Calculations on a Hf atom (bonded to 5 O at 1.90 to 2.17 Å; 3.1 Å from the defect's centre; 2.3 Å into the amorphous HfO2 from the interface) at an O vacancy with 2 La in place of 2 Hf beside it (charge 0; 1.6 Å into the amorphous HfO2 from the interface) in a stack of a-HfO₂ on a-In₂O₃ with PBEsol ΔSCF on HSE06 geometries (remark: atoms' shifts narrowly missed their lab check; one small model of the interface; includes a wider rearrangement of the stack; the frozen core made Hf's shifts 21% too large in test molecules) yield a core-level Hf 4f binding-energy shift (relative to the same atom without the defect) of -0.26 eV, an initial-state part of the Hf 4f shift (relative to the same atom without the defect) of -0.32 eV and a final-state (screening) part of the Hf 4f shift (relative to the same atom without the defect) of 0.06 eV.
With HISS, we obtain for palladium at a substitutional site in cubic diamond (C) (net spin 1 μB at charge +1 and 2 μB at charge 0) (remark: the spin is unsure; such values missed their lab check) a vertical emission energy if radiative (electron capture at charge +1) of 3.25 eV, a vertical photoionization energy (electron release from charge 0) of 3.81 eV, a vertical emission energy if radiative (hole capture at charge 0) of 2.21 eV and a vertical photoionization energy (hole release from charge +1) of 2.77 eV.
With PBEsol, we obtain for polar orthorhombic (Pca21) Hf0.5Zr0.5O2 ((101) film at -3% biaxial strain, one quasi-random Hf16Zr16O64 cell, uniform polarization reversal with the polar and spacer layers swapping roles) (remark: not checked against measurements) a spontaneous polarization (half the charge switched along c) of 60.6 μC/cm².
Calculations on the aqueous oxidation of the Ge-Si bond of Ge(OH)2-Si on an edge of a ten-atom cage cut from silicon and capped with H, as on a (100) face, with Si elsewhere (a cluster model of SiGe) by H2O2 (3 further explicit waters, etchant at 1 mol/L, multistep oxidation) with LC-ωPBE-D3(BJ)/SMD//B3LYP-D4 (remark: this method missed its lab check; ωB97M-V's barriers for Ge and SiGe are far above those from measured etch rates) yield a Gibbs energy barrier at 25 °C (largest rise from the reactants or any minimum reached first) of 118.9 kJ/mol and a log10 of the Eyring rate per bond in s⁻¹ (25 °C, 1 mol/L of etchant) of -8.0.